First-principles data

PBE predicts that Pd on the Ni site (16-fold site) in C15b HfNi5 (1 in 20) (remark: doubtful: it includes the strain energy of another functional's geometry) has a ΔE_sub of -0.61 eV. PBEsol gives a neutral Si vacancy (site 5 of 5) in Si5C4Ge in Cm (30-atom cell) a density of electronic states g(E) within roughly 0.4 eV on either side of the Fermi level of 0.019 states/eV per atom.